Calculations on In₃GaS₄ in P3m1, no. 156 with rev-vdW-DF2 yield an enthalpy of formation of -0.61 eV atom⁻¹.

With vdW-DF-cx, we obtain for W₂Au in C2/m, no. 12 (remark: doubtful: it includes the strain energy of another functional's geometry) an enthalpy of formation of 0.34 eV atom⁻¹.

With r²SCAN, we obtain for Mg₃SnSi₂O₈ in C2/m, no. 12 an enthalpy of formation of -2.64 eV atom⁻¹.

Calculations on Hf₂LuCo₉ in R3̄m, no. 166 with PET-OMat-S (machine-learned potential) yield an enthalpy of formation of -0.29 eV atom⁻¹.

Calculations on W2CrTe4Se2 in P3m1 with r2SCAN+rVV10 yield an enthalpy of formation of -0.20 eV atom⁻¹.

With r2SCAN+rVV10, we obtain for Cu₄Zn₃ in Immm, no. 71 an enthalpy of formation of -0.09 eV atom⁻¹.

Calculations on MgSnH₆ in R3̄, no. 148 with HSE yield an enthalpy of formation of 0.20 eV atom⁻¹.

With LAK, we obtain for MgSc₂Ge₂ in P4/mbm, no. 127 (remark: doubtful: it includes the strain energy of another functional's geometry) an enthalpy of formation of -0.66 eV atom⁻¹.

Calculations on W₃GaC₂ in P6₃/mmc, no. 194 with WC (remark: doubtful: it includes the strain energy of another functional's geometry) yield an enthalpy of formation of 0.10 eV atom⁻¹.

With GGA-PBEsol, we obtain for SbPS₂Se₂ in P1, no. 1 an enthalpy of formation of -0.14 eV atom⁻¹.

Calculations on La2Co in R-3m with GGA-PBEsol yield an enthalpy of formation of -0.04 eV atom⁻¹.

Calculations on Y₅Zr₃N₈ in R3̄m, no. 166 with r²SCAN yield an enthalpy of formation of -1.99 eV atom⁻¹.

With MACE-MPA-0 (machine-learned potential), we obtain for Ta2Se5 in C2/c an enthalpy of formation of -0.53 eV atom⁻¹.

With AM05, we obtain for MgBeZn₂Te₄ in P3m1, no. 156 an enthalpy of formation of -0.43 eV atom⁻¹.

With r²SCAN, we obtain for YLu2Hg3 in P4/mmm an enthalpy of formation of -0.56 eV atom⁻¹.

With r²SCAN, we obtain for Mn₂Fe₂Co₃ in R3m, no. 160 (remark: doubtful) an enthalpy of formation of 0.09 eV atom⁻¹.

With GGA-PBEsol, we obtain for Ba₂WAuO₆ in C2/m, no. 12 an enthalpy of formation of -2.17 eV atom⁻¹.

Calculations on Zn₂HgSe₂Te in Cm, no. 8 with HSE (remark: doubtful: it includes the strain energy of another functional's geometry) yield an enthalpy of formation of -0.60 eV atom⁻¹.

Calculations on PtAl₄Sn in P4/mmm, no. 123 with PET-OMat-S (machine-learned potential) yield an enthalpy of formation of -0.36 eV atom⁻¹.

Calculations on MoIr₂Co in Amm2, no. 38 with vdW-DF2 (remark: doubtful: it includes the strain energy of another functional's geometry) yield an enthalpy of formation of -0.13 eV atom⁻¹.

With GGA-PBEsol, we obtain for Zn3Cd3Se5Te in C2/m an enthalpy of formation of -0.37 eV atom⁻¹.

Calculations on Ga₃AlP₄ in Cm, no. 8 with LDA yield an enthalpy of formation of -0.47 eV atom⁻¹.

With PET-OMat-S (machine-learned potential), we obtain for Ca₈Pt in Fm3̄m, no. 225 an enthalpy of formation of -0.26 eV atom⁻¹.

Calculations on Hf₄MoSi₃C₈ in P3m1, no. 156 with mBEEF yield an enthalpy of formation of -0.06 eV atom⁻¹.

With MACE-MPA-0 (machine-learned potential), we obtain for BaCu₂TiS₄ in I222, no. 23 an enthalpy of formation of -1.09 eV atom⁻¹.

Calculations on Sb₄S₃ in R3̄m, no. 166 with LDA (remark: doubtful: it includes the strain energy of another functional's geometry) yield an enthalpy of formation of -0.23 eV atom⁻¹.

Calculations on RbKHgSb in P-6m2 with PET-OMAD-S (machine-learned potential) yield an enthalpy of formation of -0.32 eV atom⁻¹.

Calculations on Zr₃Ge₂SiN₈ in R3m, no. 160 with GGA-PBEsol yield an enthalpy of formation of -0.85 eV atom⁻¹.

With mBEEF, we obtain for Al6Te2S in C2/m (remark: doubtful: it includes the strain energy of another functional's geometry) an enthalpy of formation of 0.00 eV atom⁻¹.

With TPSS, we obtain for Hf₂ZrSnO₈ in P4̄2m, no. 111 an enthalpy of formation of -3.09 eV atom⁻¹.

With r²SCAN, we obtain for GaAl₂As₃ in P3m1, no. 156 an enthalpy of formation of -0.56 eV atom⁻¹.

Calculations on Mg₆GeO₈ in Fm3̄m, no. 225 with r2SCAN+rVV10 (remark: doubtful: it includes the strain energy of another functional's geometry) yield an enthalpy of formation of -2.88 eV atom⁻¹.